With r2SCAN+rVV10, we obtain for PH3 adsorbed on Si0.5Ge0.5(100)-(2×1), with one H on each dimer atom (1.22 nm² cell) (remark: not checked against measurements; one random arrangement of the alloy) a molecular ΔE_ads (negative for binding) of -0.23 eV.

With r2SCAN+rVV10//rev-vdW-DF2, we obtain for CH3C(CH2)NH adsorbed on the Si-terminated NiSi2(111) surface (remark: the same calculation in rev-vdW-DF2 missed its lab check) a formation energy relative to CH4(g), NH3(g) and H2(g) of 2.34 eV.

With HSE06 ΔSCF on r2SCAN geometries, we obtain for the vacancy-lithium pair (VO–LiZn) in InGaZnO4 (IGZO) (space group P2/m) (Ga and Zn ordered in rows, charge -1, on the O site with 1 Zn at 1.98 Å and 3 In at 2.15 to 2.17 Å, atom: Li with 4 O at 1.92 to 2.05 Å, part of the defect) (remark: such values missed their lab check, which had only other elements) a Li 1s core-level shift with respect to Li_Zn in the -1 charge state of 0.24 eV.

Calculations on a Si dangling bond (backed by two Ge and one Si) near the interface of HfO2/SiO2 on Si0.75Ge0.25(001) strained to Si (0.6 Å into the Si0.75Ge0.25 from interface 4, the lower (001) face of Si0.75Ge0.25 against SiO2, total charge 0, reaction: Si• + HCl → Si-Cl + H) with HISS + transition-state theory with a kT/h prefactor (remark: one path at one site in one model; a route with other bond changes is lower; the released atom ends up bonded, not free; not checked against measurements) yield a lg(kf/s⁻¹), ZPE-corrected, at 125 °C of 5.5, a lg(kf/s⁻¹), ZPE-corrected, at 400 °C of 8.8, a common logarithm of the zero-point-corrected back-reaction rate in s⁻¹ at 125 °C of 1.2 and a common logarithm of the zero-point-corrected back-reaction rate in s⁻¹ at 400 °C of 6.2.

With r2SCAN ΔSCF on r2SCAN+rVV10 geometries, we obtain for a C atom (bonded to 3 H and N; one of 2 alike) of intact adsorbed HNMe2 on clean TiN(100) (surface concentration Γ = 0.86 nm⁻²) (remark: not checked against measurements) an initial-state part of the C 1s shift (relative to C bonded to 3 H and N in gaseous HNMe2, after adding the adsorbate-free surface's work function) of 0.85 eV.

Calculations on tin-alloyed rutile TiO2 containing 1 Sn in place of Ti per 8 formula units (coherent (110) epitaxy on RuO2, no misfit relaxation, film symmetry C2/m) with r2SCAN+rVV10 (remark: not checked against measurements) yield an average bond length dav of Ti of 1.959 Å, a shortest nearest-neighbour bond length at Ti sites of 1.861 Å, an ECN of Ti of 5.8, a largest titanium shift from the ideal position of 0.15 Å, an average bond length dav of Sn of 2.041 Å and a shortest nearest-neighbour bond length at Sn sites of 1.981 Å.

Calculations on the reaction [C5H7O2]* + Hf(NEtMe)4 → NEtMe* + [C5H7O2]Hf(NEtMe)3* (Hf(NEtMe)4 = tetrakis(ethylmethylamido)hafnium) at a full inhibitor layer of acetylacetone (enol) (bound by Hacac → C5H7O2* + ½ H2; 2.7 per nm²) on bare W(110) surface (1.48 nm² supercell) with r2SCAN+rVV10 (remark: not checked against measurements; from a constrained structure, not a true saddle) yield a transition-state energy relative to the separated reactants of 4.05 eV and an activation energy from the adsorbed state of 4.94 eV.

With HSE06 on r2SCAN+rVV10 geometries, we obtain for HfO2, o-phase, Pbca, antipolar (epitaxially strained to the (011) plane of the polar phase at +2% biaxial strain, in its own lowest-energy orientation) (remark: not checked against measurements) a ΔE relative to the polar Pca2_1 film of 0.1 meV per formula unit.

Calculations on the gas-phase electron–WOBr collision process yielding the WBr⁺ fragment ion, a neutral O atom and 2 free electrons with PBE0-D3(BJ)//ωB97X-D3(BJ) (remark: not checked against measurements) yield a thermochemical onset at 0 K of 15.16 eV.

Calculations on the band of the wag of BH2 bonded to Ge and Si (one mode per cell) at the reacting site after the step BH3(g) + H* → BH2* + H2(g) (at a surface Ge atom next to Si) on H-covered Si(001)-2×1 (2.4 nm² cell) with PBEsol (remark: the product may have lower forms) yield a vibrational frequency in the harmonic approximation of 752 cm-1.

Calculations on substitutional O at the Co site 3.0 Å below the Co/Si-terminated CoSi(100) surface (off-site relaxation of O) with RPBE on rescaled rev-vdW-DF2 geometries (remark: the same calculation in rev-vdW-DF2 missed its lab check on pure metals; the clean slab may be magnetic; run without spin, though it may be magnetic) yield an O-for-Co replacement energy (reservoirs: gaseous H2O minus H2, ferromagnetic bulk Co) of 3.04 eV.

Calculations on the reaction [TaF4(OH)2]⁻ + HF ⇌ [TaF5(OH)]⁻ + H2O in aqueous solution with ωB97M-V/SMD//B3LYP-D4 with 12 explicit outer waters (remark: not checked against measurements, and ωB97M-V/SMD's mean absolute error on binding constants is 1.8 log units) yield a logarithm of the equilibrium constant (log_10 K) at 25 °C of 3.5 and a ΔrG⦵(25 °C) of -19.9 kJ/mol.

Calculations on the ligand transfer O* + SiF4 → O-SiF3* + F*, which hands F to a top In atom (originally bonded to 5 O) on (111)-oriented bixbyite In2O3 with a clean surface (1.78 nm² surface cell) with ωB97M-V//r2SCAN+rVV10 (remark: not checked against measurements) yield an E_ads before reaction (negative = bound) of -1.36 eV.

With r2SCAN on PBEsol geometries, we obtain for antisite disorder in PtSi (platinum silicide) (space group Pnma) (degree of long-range order η = 0.76, 1 for perfect order, 0 for a random alloy) (remark: the perfect host distorts too; the lattice partly rebuilt itself on relaxing; a cell changed shape, which a film might not allow) an estimated relative weight of Si states in the Fermi-level PDOS of 22 % and an estimated relative weight of Pt states in the Fermi-level PDOS of 78 %.

Calculations on cleavage of the Hf(OH)–O bond in gas-phase HfO(OH) with B2GP-PLYP-D3(BJ)//ωB97X-D3(BJ) (remark: not checked against measurements) yield a BDE(0 K) of 7.50 eV.

Calculations on nitrogen at the arsenic position (NAs) in zincblende indium arsenide (space group F-43m) (Δμi = 0 for all elements, relative to the elemental phases) with r2SCAN+rVV10 with HSE06 band edges (remark: not checked against measurements) yield a defect formation energy at mid-gap of 1.54 eV and a lowest-formation-energy charge state at midgap of 0.00 e.

With a collision-limit estimate on PBE0-D3(BJ), we obtain for the gas-phase reaction YCl3(CO) → YCl3 + CO (remark: not checked against measurements) an upper bound on log10(k∞/s⁻¹) at 200 °C of 10.1, an upper bound on log10(k∞/s⁻¹) at 300 °C of 11.2 and an upper bound on log10(k∞/s⁻¹) at 400 °C of 12.0.

With r²SCAN, we obtain for H trapped at a vacancy of Ti in TiAl (titanium aluminide) (space group P4/mmm) (remark: not checked against measurements; run without spin, though r2SCAN would give the crystal moments) a log₁₀ cv for 50% H trapping at 100 °C (cv in vacancies per host atom) of -4.0, a log₁₀ cv for 50% H trapping at 400 °C (cv in vacancies per host atom) of -2.6 and a log₁₀ cv for 50% H trapping at 800 °C (cv in vacancies per host atom) of -2.0.

Calculations on CO2 adsorbed on the Si-terminated TaSi2(10-12) surface with detailed balance with unit sticking on rev-vdW-DF2 (remark: this method missed its lab check on binding energies; the surface itself rearranges; some starts fell apart, so it may be short-lived) yield a log10 of the desorption rate constant in s⁻¹ at 200 °C of 9.9, a log10 of the desorption rate constant in s⁻¹ at 300 °C of 11.1 and a log10 of the desorption rate constant in s⁻¹ at 400 °C of 11.9.

Calculations on an O atom (bonded to 4 In; 2.49 Å from the defect) at an O vacancy (charge +2; the missing O was bonded to 4 In; nearest metals In at 2.3 Å, In at 2.4 Å, In at 2.5 Å, In at 2.6 Å and In at 3.6 Å) in amorphous In-Ga-Zn-O (In:Ga:Zn = 3:1:1) with r²SCAN (remark: such values missed their lab check; a learned potential made the glass) yield a ¹⁷O quadrupole coupling C_Q (eQV_zz/h) of -1.45 MHz and an EFG asymmetry parameter η of 0.71.

Calculations on SiI3OCH3 adsorbed on the Si-terminated NbSi2(10-12) surface with rev-vdW-DF2 yield an adsorption-induced change in zero-point energy of 0.01 eV, a Bader net charge Q_ads of -0.03 e, a work function change upon adsorption at one adsorbate per 1.53 nm² of -0.52 eV and a highest adsorbate normal-mode frequency (harmonic approximation) of 3035 cm-1.

With r²SCAN, we obtain for Ba1 In2 Rh1 (space group Cmcm) (r2SCAN-relaxed structure, a < c < b) a specific Sharvin conductance, (001) plane of 0.378 ×10¹⁵ S/m², a specific Sharvin conductance, (100) plane of 0.433 ×10¹⁵ S/m², a specific Sharvin conductance, (010) plane of 0.255 ×10¹⁵ S/m², a specific Sharvin conductance, (110) plane of 0.418 ×10¹⁵ S/m², a specific Sharvin conductance, (101) plane of 0.412 ×10¹⁵ S/m² and a specific Sharvin conductance, (011) plane of 0.363 ×10¹⁵ S/m².

Calculations on Al on Zr's site next to C on O's site in HfZrO4 (space group Pc) (an ordered alloy, in its lowest form at each charge) with HSE06 (remark: the pair may not be bound; the supercell may bias an open shell's anisotropy; its two charges lie on unlike sites or axes; not checked against measurements) yield a CTL (0/-3) referenced to the valence band edge, cell volume changed hydrostatically by -1.5% of 3.671 eV, a CTL (0/-3) referenced to the valence band edge, cell volume changed hydrostatically by +1.5% of 3.625 eV, a (0/-3) charge transition level above the VBM at -2% biaxial strain in the (001) plane of 3.690 eV, a (0/-3) charge transition level above the VBM at +2% biaxial strain in the (001) plane of 3.590 eV, a Fermi level above EV at which the stable charge state changes between 0 and -3, at -1% strain under uniaxial stress along [100] of 3.640 eV and a Fermi level above EV at which the stable charge state changes between 0 and -3, at +1% strain under uniaxial stress along [100] of 3.647 eV.

With r2SCAN ΔSCF on r2SCAN+rVV10 geometries, we obtain for an Al atom (in CH3Al; bonded to C, and to 2 O of the surface) of the adsorbed product of the step O-H* + O-AlMe2* → (O)2AlMe* + CH4 (earlier: AlMe3 monomer binds at O-H and loses Me as CH4) on am-SiO2 with a surface OH concentration of 4.1 per nm² (surface concentration Γ = 0.69 nm⁻²) (remark: its lab check passed, but had no case like this; one small patch, and a learned potential made the glass; the surface is metastable, as it has a lower form; its calibration, in a metal, may not carry over; the product may have lower forms) an Al 2p3/2 binding energy (referenced to the vacuum level of the adsorbate-free surface, calibrated to one measured line) of 80.76 eV.

With scalar-relativistic r2SCAN, we obtain for a pair of neutral Sb and La atoms in vacuum (lowest electronic state found, positive when La carries the partial positive charge) a μ(R = 2.4 Å) of 6.66 D and a μ(R = 2.6 Å) of 7.53 D.

Calculations on the reaction Al(NH3)* + 3 F* → Al vacancy + AlF3(NH3)(g) at a top Al atom (originally bonded to 4 F and 2 O) on non-crystalline AlOF (1.39 nm² cell of a rebuilt version of the surface) with rev-vdW-DF2//r2SCAN+rVV10 (remark: not checked against measurements; a state may be metastable; one site of one small amorphous model) yield an etch product desorption energy of 4.09 eV.

With r2SCAN+rVV10, we obtain for the reaction Si-C + HCl → Si-Cl + H-C of one molecule with one Si-C bond in amorphous organosilicate dielectric (SiCOH) with a CH2 bridge fraction of 0.25 (model composition Si32C16O48H32) (transition state for one representative 1.85 Å Si–C bond, attacked Si coordinated by 2 O and 2 C, leaving C by 2 H and 2 Si at 110°, 110° and 111° to that bond) (remark: the glass is a bond-switching model) an imaginary vibrational frequency with the remaining glass atoms frozen of 139 cm-1, a Si(attacked)–C(leaving) distance of 2.28 Å, a Si(attacked)–Cl(molecule) distance of 2.66 Å, a d(Cl_molecule–H_transferred) of 1.94 Å and a distance between the leaving-group carbon and the transferring hydrogen of 1.16 Å.

Calculations on MoCl5 adsorbed on a full inhibitor layer of 3-hexyne (bound by hexyne → C6H9* + ½ H2; 3.4 per nm²) on bare Co(0001) surface (1.47 nm² supercell) with transition-state theory on r2SCAN+rVV10 (remark: not checked against measurements; each molecule is taken to wait as the bound ion; the adsorbed precursor is ionized, so this holds only at about one per cell; with estimated vibrations) yield an activation energy of non-dissociative desorption at 400 °C (Arrhenius) of 1.67 eV, a base-10 logarithm of the Arrhenius A factor for non-dissociative desorption in s⁻¹ at 400 °C of 16.8, a log10 k_des (k_des in s⁻¹) for desorption of the intact molecule at 250 °C of 0.7, a log10 k_des (k_des in s⁻¹) for desorption of the intact molecule at 400 °C of 4.3 and a log10 k_des (k_des in s⁻¹) for desorption of the intact molecule at 550 °C of 6.6.

Calculations on the reaction Al(CH3)3* → Al(CH3)2* + CH3* on Al/Ni-terminated NiAl(110) precovered with 1.2 acac per nm² (1.64 nm² cell, acac: acetylacetonate) with r2SCAN+rVV10//rev-vdW-DF2 (remark: the same calculation in rev-vdW-DF2 missed its lab check on clean surfaces' barriers; the clean surface's cell may differ in width) yield a transition-state destabilization relative to the clean surface, both energies referenced to the gas (positive = less stable) of -0.03 eV.

With HSE06 + Boltzmann transport with a constant mean free path, we obtain for Pd1 Ta1 (space group P4/nmm) (geometry optimized at the r²SCAN level) (remark: the same calculation in r2SCAN missed its lab check; so anisotropic that a polycrystal's value can lie far from the mean) a Hall carrier density at 295 K from the absolute value of the average Hall coefficient of 6.30 ×10²² cm⁻³ and a ratio of Hall mobility to mean free path (in nm) at 295 K of 0.763 cm2/V·s.

Calculations on Si-terminated CoSi2(111) with an adsorbed P atom with rev-vdW-DF2 (remark: this method missed its lab check) yield a formation energy referenced to gas-phase PH3 and H2 of -0.62 eV.

With PBE0-D3(BJ)//ωB97X-D3(BJ), we obtain for the gas-phase dissociative ionization e⁻ + BMe2I → BMeI + CH3⁺ + 2 e⁻ (remark: not checked against measurements) a thermochemical onset at 0 K of 14.32 eV.